formula & symmetry & system & functional & remark & result & experimental value \\
\hline
(0001) ordered Si0.5Sn0.5 surface & P-6m2, No. 187 & 7.0 Å film, hydrogen-capped & DFT-PBEsol & - & calculated E_gap 0.4 eV & - \\
(11-20) FeRh2Ni surface & P-6m2, No. 187 & 7.8 Å film & PET-OMat-S (machine-learned potential) & - & surface energy 2.2 J m-2 & - \\
ordered Ni3Ge0.5Si0.5 & P4/mmm, No. 123 & neutral silicon vacancy, 32-atom cell, from the pure elements & SevenNet-l3i5 (machine-learned potential) & - & ΔEf 3.0 eV & - \\
(11-20) ordered Mg0.25Zn0.75S0.5Se0.5 surface & P3m1, No. 156 & 8.0 Å film & PBEsol+D3(BJ) & - & IP 6.1 eV & - \\
AuCrO2 & R-3m, No. 166 & neutral chromium-on-gold antisite defect, 28-atom cell, from the pure elements & DFT-r2SCAN & doubtful: it includes the strain energy of another functional's geometry & ΔEf -1.3 eV & - \\
orthorhombic molybdenum hemicarbide & - & - & DFT-PBE & - & mean atomic volume 12 Å³/atom & - \\
MnFe6 & C2/m & (100) surface, 4.4 Å film & DFT-PBE & - & average distance from each atom to its closest neighbor 2.420 Å; film thickness t from the outermost nuclear positions 3.661 Å; min. internuclear distance 2.376 Å & - \\
ordered YInAl0.5Ga1.5O6 & R3, No. 146 & - & DFT-PBE & doubtful: it includes the strain energy of another functional's geometry & mixing enthalpy with respect to R3 YInGa2O6 and R3 YInAl2O6 0.491 meV/atom & - \\
(110) B2 cobalt monoaluminide surface & Pm-3m, No. 221 & 6.0 Å film & PET-MAD-S 1.6 (machine-learned potential) & - & surface energy 2.4 J m-2 & - \\
ZnNi2O4 & Fd-3m & - & DFT (LDA) & - & mean atomic volume 9 Å³/atom & - \\
CuPt-type GaAs0.5Sb0.5 & - & neutral native gallium interstitial, 28-atom cell, from the pure elements & PET-OMAD-S (machine-learned potential) & - & ΔEf 1.5 eV & - \\
(010) monoclinic hafnium dioxide surface & P2_1/c, No. 14 & 7.8 Å film & RPBE & - & CBM depth below vacuum 1.8 eV & HfO2 (phase not stated): electron affinity 2.5 eV \\
PdAg2 & Immm, No. 71 & - & AM05 & - & density of states at the Fermi level 0.306 states/eV per atom; Fermi velocity averaged over the Fermi surface 9.809 10⁵ m/s & - \\
(100) ordered ZnS0.6Se0.4 surface & C2, No. 5 & 17.3 Å film & HSEsol & - & calculated smallest direct gap 2.285 eV & - \\
Mo2WO9 & P-3m1 & - & DFT-PBEsol & - & mean atomic volume 14 Å³/atom & - \\
SrCo2As2 & I4/mmm & (101) surface, 7.4 Å film & DFT-PBEsol & - & near-Fermi-level density of states (DOS, window half-width ≈ 0.2 eV) 0.562 states/eV per atom; largest local spin magnetic moment μ_spin 0.000 μ_B & - \\
(001) Ta3Ge4Si2 surface & C222, No. 21 & 20.0 Å film & DFT-PBEsol & - & surface energy 2.0 J m-2 & - \\
Na4BaSrCd2Sb4 & Pm & - & DFT-PBEsol & - & mean atomic volume 30 Å³/atom & - \\
(010) orthorhombic iron tetraboride surface & - & 5.3 Å film & DFT-PBE & - & magnetic moment 0.1 μB per atom & - \\
Ti2AgCu & P4mm & - & DFT-PBEsol & - & heat of formation -0.1 eV atom⁻¹ & - \\
(100) Ga2AlAs2Sb surface & Pmn2_1, No. 31 & 8.2 Å film & DFT-PBEsol & - & surface energy 0.6 J m-2 & - \\
rock-salt LuS & Fm-3m & (001) surface, 13.3 Å film & PET-OMAD-S (machine-learned potential) & - & surface energy 0.3 J m-2 & - \\
Heusler TiAlRu2 & - & neutral titanium vacancy, 32-atom cell, from the pure elements & SCAN & doubtful: it includes the strain energy of another functional's geometry & ΔEf 5.1 eV & - \\
HfZrS4 & C2/m & sheet, 3 layers & PBE+D3(BJ) & - & average distance from each atom to its closest neighbor 2.541 Å; out-of-plane distance between the outermost atoms 14.42 Å; mean interlayer d-spacing 5.750 Å & - \\